Simulation summary

With ωB97M-V//ωB97X-D3(BJ), we obtain for the production of NH2⁻ plus LaBr2 by dissociative attachment of a free electron to vapor-phase LaBr2(NH2) (remark: not checked against measurements) a thermodynamic threshold (T = 0 K) of 3.68 eV.
With ωB97M-V//ωB97X-D3(BJ), we obtain for the gas-phase dissociative ionization e⁻ + BMe2(NMe3) → BMe(NMe3)⁺ + CH3 + 2 e⁻ (remark: not checked against measurements) a thermodynamic threshold (T = 0 K) of 8.92 eV.